First-principles data

Compound & Space group & Functional & Result \\
\hline
TlHgSeS & C2, no. 5 & r²SCAN+rVV10 & computed E_g^dir 1.82 eV \\
SiF4 & I-43m, no. 217 & r²SCAN+D4 & computed E_g^dir 9.63 eV \\
Zn3H2Cl4 & P42/m & HSE06 & computed E_g^dir 4.88 eV \\
SrAlPbH & R-3m, no. 166 & r²SCANh & computed E_g^dir 1.24 eV; mass density 5.45 g/cm^3; energy relative to competing phases 52 meV per atom \\
Ag2CuPtO4 & P2/m, no. 10 & r²SCAN & computed E_g^dir 0.94 eV \\
K5AgBi2 & P63/mmc, no. 194 & r²SCAN & computed E_g^dir 0.51 eV \\
KYF4 & P4/mmm & HSE06 & computed E_g^dir 9.30 eV \\
SrCo3O6 & P-31c & r²SCAN+U & computed E_g^dir 1.77 eV \\